First-principles data

crystal & space group & method & share of the lattice thermal conductivity that is tunnelling between modes in r2SCAN with dispersion forces at 300 K [%] & ratio of the best direction's lattice thermal conductivity to the worst's at 300 K by the Boltzmann equation in r2SCAN & lattice thermal conductivity in its worst direction at 300 K by the Boltzmann equation in r2SCAN [W/(m K)] & mean width of the phonons, as a share of their frequency, in r2SCAN with dispersion forces at 300 K [%] & mean lattice thermal conductivity at 300 K by the Boltzmann equation in r2SCAN [W/(m K)] \\
\hline
AgZn2InTe4 & I-42m & Boltzmann equation in r2SCAN+rVV10 & 2.39 & 1.14 & 3.33 & 1.8 & 3.64 \\
LaCuTeS & P21/c & Boltzmann equation in r2SCAN+rVV10 & 6.78 & 1.59 & 1.63 & 2.0 & 2.04 \\
Sr2GaGeN & P21/m & Boltzmann equation in r2SCAN+rVV10 & 2.93 & 2.31 & 2.59 & 1.7 & 4.21 \\
AgInTeSe & I212121 & Boltzmann equation in r2SCAN+rVV10 & 15.01 & 1.25 & 0.63 & 6.5 & 0.71 \\